V_O with added H near the a-HfO2/a-Al2O3 interface, in the amorphous HfO2, 0.9 Å away from interface 1 by r2SCAN (remark: one site in one model; shallow levels aren't counted; the passivant doesn't stay bonded at the defect; includes a wider rearrangement of the stack; its depth differs with its charge) -> preferred charge state for a Fermi level at the valence band top of amorphous HfO2 3 e, stable charge q with the Fermi energy at the amorphous HfO2 conduction-band edge -1 e
near-interfacial V_O defect with one N atom added, a-HfO2 on a-SiO2, model #2, in the amorphous HfO2, 0.3 Å away from interface 1 by HSE06 (remark: one site in one model; shallow levels aren't counted; the passivant doesn't stay bonded at the defect; includes a wider rearrangement of the stack; a more oxidized form may be more stable; its depth differs with its charge) -> preferred charge state for a Fermi level at the valence band top of amorphous HfO2 5 e, stable charge q with the Fermi energy at the amorphous HfO2 conduction-band edge -1 e